Computed values

compound, symmetry, case, method, remark, workfunction [eV]
orthorhombic AlBiO₄, Cmmm, "(100) surface, 9.7 Å thick", r2SCAN meta-GGA, -, 7.11
monoclinic TiWNi₂Si₂, P2₁/m, "(100) surface, 12.1 Å thick", HSE06 hybrid DFT, -, 2.79
orthorhombic HfZr₂Ti₂N₅, Immm, "(001) surface, 15.6 Å thick", r2SCAN+SOC, -, 3.28
delafossite AgAlO₂, R3̄m, "(101̄0) surface, 5.0 Å thick", DFT (PBEsol), -, 5.00
hexagonal Hf₃Ti₃Ge₂Si, P6̄2m, "(101̄0) surface, 12.1 Å thick", optB86b-vdW, -, 3.94
tetragonal Ta₂Co₂AlSb, I4̄2d, "(110) surface, 8.2 Å thick", r2SCAN meta-GGA, -, 4.32
rhombohedral Hf₃N₂, R3̄c, "(101̄1) surface, 4.6 Å thick", DFT-LDA, doubtful, 2.94
orthorhombic ZnVO₃, Pnma, "(100) surface, 7.7 Å thick", r2SCAN meta-GGA, -, 4.81
rhombohedral Pt₃Cu, R3̄m, "(101̄0) surface, 5.5 Å thick", DFT (PBEsol), -, 5.49
tetragonal Mg₂Sn₅, P4/mbm, "(100) surface, 15.6 Å thick", OFR2, -, 3.84
trigonal Pt₇Au₂, P3̄1m, "(0001) surface, 13.7 Å thick", DFT (PBEsol), -, 5.90
rhombohedral GeSi₆C, R3m, "(112̄0) surface, 5.5 Å thick", DFT (PBEsol), -, 4.96
rhombohedral Ca₄In₃, R3̄, "(112̄0) surface, 14.5 Å thick", r2SCAN+D3(BJ), -, 2.91
ScZrBi, -, "(001)-oriented film, around 8 Å in thickness, indices relative to the ordered structure's axes, outermost Sc exchanged for Lu", r2SCAN meta-GGA, -, 2.58
La3Au2As4, C2/m, "(110) surface, 7.9 Å film", vdW-DF3-opt2, -, 4.10
monoclinic Mg₃ZnAl, C2/m, "(001) surface, 8.3 Å thick", r2SCAN meta-GGA, -, 3.91
orthorhombic TiWB₂, Pmc2₁, "(010) surface, 9.0 Å thick", r2SCAN meta-GGA, -, 4.48
BaPt4Si4, I4/m, "(001) surface, 9.2 Å film", r2SCAN meta-GGA, -, 4.03
PdAu2Sn2Sb2, C2/m, "(010) surface, 10.6 Å film", HSE06 hybrid DFT, -, 4.55
full-Heusler MnCo₂Al, -, "(110) surface, 4.0 Å thick", HSE06 hybrid DFT, doubtful, 4.52
monoclinic ZnGa₄Al₅, P2/m, "(110) surface, 4.1 Å thick", HSE06 hybrid DFT, doubtful, 4.16
Ti2Co, I4/mcm, "(100) surface, 11.6 Å film", r2SCAN+rVV10, -, 3.07
V4W3, I4/mmm, "(001) surface, 10.6 Å film", optB88-vdW, -, 3.74
tetragonal RuRh₃, P4/mmm, "(110) surface, 5.7 Å thick", DFT (PBEsol), -, 5.04